| compound | symmetry | case | theory | result |
|---|---|---|---|---|
| Sr2CuSiH | #194 | - | HSE06 | calculated band gap 0.0 eV |
| SrCrO3 | #123 | - | r2SCAN | net moment 0.0 μB per atom |
| PaPdGa4Sn | #123 | (001) surface | r2SCAN | adsorption energy of CO by r2SCAN -0.99 eV |
| SrZrB2S6 | #148 | - | HSE06 | calculated band gap 2.6 eV |
| CaMg4O5 | #166 | - | HSE06 | calculated least direct gap 6.12 eV |
| ZrAl2Sn | I4/mmm | (112) surface | r2SCAN | work function 4.3 eV |
| NiPbBi2 | Pnma | (101) surface, no spin | r2SCAN | work function 3.8 eV |
| Hf7C5Bi4 | #164 | - | r2SCAN | shear modulus 35 GPa; Young's modulus 88 GPa |
| LaCoAl | #12 | (001) surface, spin-restricted | PBEsol | work function 2.6 eV |
| Hf3C2As2 | #164 | (0001) surface | r2SCAN | work function 5.2 eV |
| Sc9Co3Ga4 | #221 | - | r2SCAN | net moment 0.1 μB per atom |
| ZrPtSi | #62 | - | r2SCAN | density 10.64 g/cm³; energy above competing phases -119 meV/atom; cohesive energy 6.57 eV/atom; states at Fermi level 0.08 per eV per atom |